Simulation summary

Task: estimate the LDA on r2SCAN+rVV10 geometries result for a polar orthorhombic Hf0.5Zr0.5O2(001) thin film (space group Pca2_1) with nickel (001) top and bottom electrodes shorted together (film thickness 8 cation planes, chemically ordered alloy, face-centered cubic nickel strained in-plane to match the film, atomically sharp interfaces, single-domain state, P measured from cubic fluorite) (remark: not checked against measurements).
Answer: out-of-plane electric field in the film (negative when opposite to the polarization) 2.5 MV/cm

Q: What does HSE06 on r2SCAN+rVV10 geometries give for a 6-layer stack of BN in Ab Bc Ab Bc Ca Ab stacking (stacking listed bottom to top, anions in uppercase) (remark: not checked against measurements)?
A: The VBM weight on layer 6 from the bottom is 0.00 %, the CBM energy at the M point referenced to the top-surface vacuum level is -0.863 eV, the share of the CBM partial charge density in layer 1 from the bottom is 0.00 %, the share of the CBM partial charge density in layer 2 from the bottom is 1 %, the share of the CBM partial charge density in layer 3 from the bottom is 8 % and the share of the CBM partial charge density in layer 4 from the bottom is 23 %.

Task: estimate the rev-vdW-DF2 result for the decomposition of *HCOOH to *HCO and *OH on (CH3)3CN-modified Mo(110) ((CH3)3CN coverage 1.7 nm⁻²) (slab area 1.75 × 10⁻¹⁴ cm² per cell) (remark: this method missed its lab check on clean surfaces' barriers; any barrier to entering the layer is left out).
Answer: saddle-point energy with respect to the gaseous reactant -1.46 eV

Q: What does RPBE//rev-vdW-DF2 give for *NH3 + *O → *NH2 + *OH on Ir(100) (remark: a lower minimum lies just before the saddle)?
A: The reaction barrier referenced to the separately adsorbed reactants is 0.56 eV.

Q: What does binary-encounter-Bethe (BEB) theory on Hartree-Fock orbitals with an ωB97M-V threshold give for gaseous Hf(NMe2)3(OSiH3) (name: tris(dimethylamido)(siloxo)hafnium) (remark: not checked against measurements)?
A: The total cross section for ionization by electron impact at 50 eV is 30.5 Å², the total cross section for ionization by electron impact at 70 eV is 32.5 Å², the total cross section for ionization by electron impact at 100 eV is 31.8 Å², the total cross section for ionization by electron impact at 200 eV is 25.4 Å², the total cross section for ionization by electron impact at 500 eV is 15.0 Å² and the total cross section for ionization by electron impact at 1000 eV is 9.09 Å².

Task: estimate the r2SCAN with a full core hole result for an O atom (neighbours Ga at 1.82 Å (which has 4 O), Ga at 1.91 Å (5 O), In at 2.17 Å (6 O)) in amorphous In-Ga-Zn oxide (In:Ga:Zn = 2:3:1) (defect-free, quenched sample 6, 1 eV broadening, energy scale calibrated to ZnO's measured peak) (remark: such values missed their lab check; a learned potential made the glass).
Answer: oxygen K-edge XAS onset (0.25 Mb cross-section threshold) 532.56 eV, O K-edge absorption centroid position in the 528–548 eV window 538.92 eV, energy of the 1st of 2 peaks in the oxygen K-edge X-ray absorption spectrum 533.9 eV and photon energy of O K-edge absorption peak 2 of 2 539.2 eV

Q: What does ωB97M-V/C-PCM//B3LYP-D4 give for Si-Ge bond oxidation in an aqueous medium with ClO⁻ as the oxidant (SiGe represented by a Si(GeH3)3-GeH3 cluster) (single-step oxidation in 1 M etchant, 3 extra water molecules treated explicitly) (remark: this method missed its lab check; the change with temperature is unreliable; only the oxidant's O transfer was searched, and its Cl transfer may be much faster; ωB97M-V's barriers for Ge and SiGe are far above those from measured etch rates)?
A: The log10(k_Eyring/s⁻¹) per bond at 80 °C with 1 mol/L etchant is 1.4.

Task: estimate the rev-vdW-DF2//r2SCAN+rVV10 result for the ligand transfer O* + BBr3 → O-BBr2* + Br*, which hands Br to a top Hf atom (originally bonded to 6 O) on unmodified (-111) face of monoclinic-phase HfO2 (periodic surface cell, 1.31 nm² in area) (remark: not checked against measurements; a higher saddle may lie on the way).
Answer: intrinsic activation energy (relative to the adsorbed reactant) 0.28 eV